DFT results

crystal & space group & theory & formation enthalpy [eV per atom] & measured \\
\hline
Li3AuO3 & P42/mnm & HSEsol & -1.4 & - \\
Rh4GdLiB4 & F222 & r²SCAN & -0.6 & - \\
GaAuZr & F-43m & r2SCANh & -0.7 & - \\
PdF4 & Cmce & r2SCAN+rVV10 & -1.3 & - \\
Mn3Si & Fm-3m & r²SCAN & -0.2 & formation enthalpy = -137 kJ/mol, or -0.356 eV/atom (298 K) \\
LiKSi2O5 & P2_1 & r2SCAN+rVV10 & -2.8 & - \\
Fe7LaBa & R-3m & GGA-PBE & 0.3 & - \\
Li3TaO4 & C2/m & r²SCAN & -2.6 & - \\
V5Si3O & P6_3/mcm & GGA-PBE & -0.9 & - \\
RbOH & Amm2 & r2SCAN+rVV10 & -1.4 & RbOH (P21/m): formation enthalpy = -418 kJ/mol (298.15 K) \\
Hf2TeO6 & P2_1 & r²SCAN & -2.8 & - \\
OsSi & Pm-3m & GGA-PBE & -0.3 & OsSi (P213): formation enthalpy = -65.2 kJ/mol (298 K) \\
Hg2Pt2Cs & I4/mmm & r2SCAN+rVV10 & 0.0 & - \\
CeNb3O9 & Ima2 & r²SCAN & -3.1 & - \\
B2 MgLu & - & r²SCAN & 0.0 & - \\
AlScAg2O4 & C2/c & GGA-PBE & -2.1 & - \\